Formula & Space group & Case & Functional & Remark & Result \\
\hline
Ca₂YFe₃O₈ & P4/mmm & - & PET-OMat-S (machine-learned potential) & - & isotropic shear modulus μ (Hill approximation) 44.28 GPa; Hill-averaged Young's modulus 119.4 GPa; C11 228.8 GPa; C12 122.3 GPa; C13 74.09 GPa; C33 193.0 GPa \\
Nb₂Cu₃ & P4/nmm & - & PET-OMat-S (machine-learned potential) & - & isotropic shear modulus μ (Hill approximation) 39.10 GPa; Hill-averaged Young's modulus 107.9 GPa; C11 210.7 GPa; C12 115.4 GPa; C13 132.5 GPa; C33 174.2 GPa \\
ScRhGa & Pnma & - & MACE-MPA-0 (machine-learned potential) & - & isotropic shear modulus μ (Hill approximation) 28.49 GPa; Hill-averaged Young's modulus 78.79 GPa; Poisson's ratio from the Hill-averaged bulk and shear moduli 0.383; longitudinal sound speed in the polycrystalline material 4.647 km s⁻¹; transverse wave speed c_T in a polycrystalline solid 2.025 km s⁻¹; θ_D^el 263.1 K \\
In₃Al₄AsP₆ & R3m & - & PET-OMAD-S (machine-learned potential) & - & isotropic shear modulus μ (Hill approximation) 34.20 GPa; Hill-averaged Young's modulus 88.63 GPa; C11 123.7 GPa; C12 49.76 GPa; C13 41.43 GPa; C33 138.7 GPa \\
Cu₇Pd₂ & P3̄1m & - & PET-OMat-S (machine-learned potential) & - & isotropic shear modulus μ (Hill approximation) 50.37 GPa; Hill-averaged Young's modulus 135.8 GPa; C11 228.1 GPa; C12 115.7 GPa; C13 99.96 GPa; C33 252.5 GPa \\
SrAg₂S₂ & I4/mmm & - & PBEsol+D3 & - & isotropic shear modulus μ (Hill approximation) 28.46 GPa; Hill-averaged Young's modulus 76.26 GPa; C11 133.9 GPa; C12 52.49 GPa; C13 49.95 GPa \\
AlBP₂ & R3m & at the lattice parameters of AlBAs₂ & PET-MAD-S 1.6 (machine-learned potential) & - & isotropic shear modulus μ (Hill approximation) 62.61 GPa; Hill-averaged Young's modulus 140.4 GPa; C11 138.4 GPa; C12 20.55 GPa; C13 13.04 GPa; C33 189.8 GPa \\
Sr3Fe2CuO8 & Pmmm & - & CHGNet 0.3.0 (machine-learned potential) & - & isotropic shear modulus μ (Hill approximation) 41.36 GPa; Hill-averaged Young's modulus 109.9 GPa; Poisson's ratio from the Hill-averaged bulk and shear moduli 0.328; longitudinal sound speed in the polycrystalline material 5.528 km s⁻¹; transverse wave speed c_T in a polycrystalline solid 2.794 km s⁻¹; θ_D^el 400.0 K \\
Au2SiTe3 & Cm & - & SevenNet-0 (machine-learned potential) & - & isotropic shear modulus μ (Hill approximation) 5.82 GPa; Hill-averaged Young's modulus 16.57 GPa; Poisson's ratio from the Hill-averaged bulk and shear moduli 0.423; longitudinal sound speed in the polycrystalline material 2.432 km s⁻¹; transverse wave speed c_T in a polycrystalline solid 0.888 km s⁻¹; θ_D^el 96.45 K \\
SrSb₄ & P2₁/c & - & DFT (r2SCAN) & - & isotropic shear modulus μ (Hill approximation) 9.18 GPa; Hill-averaged Young's modulus 24.72 GPa; Poisson's ratio from the Hill-averaged bulk and shear moduli 0.346; longitudinal sound speed in the polycrystalline material 2.862 km s⁻¹; transverse wave speed c_T in a polycrystalline solid 1.387 km s⁻¹ \\
Zr2VNiGe2 & P-4m2 & - & MACE-MPA-0 (machine-learned potential) & - & isotropic shear modulus μ (Hill approximation) 74.67 GPa; Hill-averaged Young's modulus 190.8 GPa; C11 208.8 GPa; C12 111.4 GPa; C13 97.21 GPa; C33 258.3 GPa \\
Sc6YGaN8 & C2 & - & PET-OMAD-S (machine-learned potential) & - & isotropic shear modulus μ (Hill approximation) 134.1 GPa; Hill-averaged Young's modulus 326.6 GPa; Poisson's ratio from the Hill-averaged bulk and shear moduli 0.218; longitudinal sound speed in the polycrystalline material 8.684 km s⁻¹; transverse wave speed c_T in a polycrystalline solid 5.214 km s⁻¹; θ_D^el 763.5 K \\
Sn2GeC & I-42d & - & SevenNet-0 (machine-learned potential) & - & isotropic shear modulus μ (Hill approximation) 21.72 GPa; Hill-averaged Young's modulus 59.52 GPa; C11 102.2 GPa; C12 66.13 GPa; C13 65.17 GPa; C33 92.71 GPa \\
TiTa₂Mo & Fm3̄m & - & PET-OMat-S (machine-learned potential) & - & isotropic shear modulus μ (Hill approximation) 38.28 GPa; Hill-averaged Young's modulus 107.1 GPa; total energy with respect to the Immm structure 19.76 meV atom⁻¹; Poisson's ratio from the Hill-averaged bulk and shear moduli 0.399; longitudinal sound speed in the polycrystalline material 4.309 km s⁻¹; transverse wave speed c_T in a polycrystalline solid 1.770 km s⁻¹ \\
AgCuZnGeTe₄ & I4̄ & - & SevenNet-0 (machine-learned potential) & - & isotropic shear modulus μ (Hill approximation) 9.56 GPa; Hill-averaged Young's modulus 26.78 GPa; C11 52.51 GPa; C12 41.20 GPa; C13 40.61 GPa; C33 53.99 GPa \\
Si₂Te₅ & C2/m & - & PET-MAD-S 1.6 (machine-learned potential) & - & isotropic shear modulus μ (Hill approximation) 12.06 GPa; Hill-averaged Young's modulus 29.48 GPa; Poisson's ratio from the Hill-averaged bulk and shear moduli 0.222; longitudinal sound speed in the polycrystalline material 2.572 km s⁻¹; transverse wave speed c_T in a polycrystalline solid 1.537 km s⁻¹; θ_D^el 159.1 K \\
Rh₂CoRuAl₄ & R3̄m & - & PET-OMat-S (machine-learned potential) & - & isotropic shear modulus μ (Hill approximation) 109.5 GPa; Hill-averaged Young's modulus 274.9 GPa; C11 336.6 GPa; C12 115.2 GPa; C13 110.4 GPa; C33 342.4 GPa \\
SrCuF4 & Cmcm & - & PET-OMat-S (machine-learned potential) & - & isotropic shear modulus μ (Hill approximation) 17.85 GPa; Hill-averaged Young's modulus 48.37 GPa; Poisson's ratio from the Hill-averaged bulk and shear moduli 0.355; longitudinal sound speed in the polycrystalline material 4.273 km s⁻¹; transverse wave speed c_T in a polycrystalline solid 2.025 km s⁻¹; θ_D^el 278.5 K \\
ZnGa₄As₄S & R3m & - & PET-OMAD-S (machine-learned potential) & - & isotropic shear modulus μ (Hill approximation) 36.54 GPa; Hill-averaged Young's modulus 92.29 GPa; C11 121.9 GPa; C12 41.02 GPa; C13 32.01 GPa; C33 130.3 GPa \\
ScRhIn₅ & P4/mmm & - & PET-MAD-S 1.6 (machine-learned potential) & - & isotropic shear modulus μ (Hill approximation) 28.35 GPa; Hill-averaged Young's modulus 75.10 GPa; C11 115.4 GPa; C12 38.52 GPa; C13 55.05 GPa; C33 114.4 GPa \\
Mg₂PbF₆ & P3̄1m & - & DFT (PBEsol) & - & isotropic shear modulus μ (Hill approximation) 29.99 GPa; Hill-averaged Young's modulus 78.98 GPa; C11 119.7 GPa; C12 57.17 GPa; C13 54.41 GPa \\
MnNi₂Ga₃ & P4/mmm & at the lattice parameters of MnNi₂Al₃ & MACE-MPA-0 (machine-learned potential) & - & isotropic shear modulus μ (Hill approximation) 40.31 GPa; Hill-averaged Young's modulus 111.2 GPa; C11 198.7 GPa; C12 127.4 GPa; C13 149.7 GPa; C33 150.4 GPa \\
WMo4Si3 & I4/mcm & - & PET-MAD-S 1.6 (machine-learned potential) & - & isotropic shear modulus μ (Hill approximation) 122.8 GPa; Hill-averaged Young's modulus 312.2 GPa; C11 440.0 GPa; C12 149.0 GPa; C13 118.3 GPa; C33 396.7 GPa \\
CaTl2Se2O8 & R-3m & - & SevenNet-0 (machine-learned potential) & doubtful: the cell is unstable against strain in DFT & isotropic shear modulus μ (Hill approximation) 2.93 GPa; Hill-averaged Young's modulus 8.21 GPa; C11 37.14 GPa; C12 29.88 GPa; C13 4.37 GPa; C33 10.05 GPa \\